Computed values

Within hybrid DFT (HSE06), MgN2Ta (space group No. 141) is found to have a formation energy of -1.16 eV atom⁻¹.
BaCa3O4 (space group No. 221) was studied in r2SCAN+D3(BJ)-ATM, where its formation energy equals -2.97 eV atom⁻¹.
Within DFT (r2SCAN), CNbRu (space group No. 156) is found to have a formation energy of -0.13 eV atom⁻¹.
Ag2KPSe4 (space group No. 121) was studied in PET-OMat-S+D3(BJ) (machine-learned potential), where its formation energy equals -0.36 eV atom⁻¹.
Within GAM, Zr3TeSe5 (space group P31m) (remark: doubtful: it includes the strain energy of another functional's geometry) is found to have a formation energy of -0.79 eV atom⁻¹.
Within DFT-PBEsol, B82-AlZr2 (space group No. 194) is found to have a formation energy of -0.37 eV atom⁻¹.
C2Ge2Si3Sn (space group No. 25) was studied in SevenNet-0 (machine-learned potential) (remark: doubtful: it relaxed to a cell whose proportions differ from the given one's by over 8%), where its formation energy equals 0.27 eV atom⁻¹.
HfIn3Pt3Zr2 (space group No. 38) was studied in hybrid DFT (HSE06), where its formation energy equals -0.95 eV atom⁻¹.